Calculated properties

pristine α-Al₂O₃(0001), O atom (bonded to C, and to Al of the surface; O-C 1.17 Å, O-surface Al 2.05 Å; one of 2 alike) of intact adsorbed dicobalt hexacarbonyl tert-butylacetylene, θ = 0.73 nm⁻² by r2SCAN ΔSCF on r2SCAN+rVV10 geometries (remark: not checked against measurements; a bond of the surface opens) → initial-state part of the O 1s shift (relative to O bonded to C in gaseous CCTBA) 1.23 eV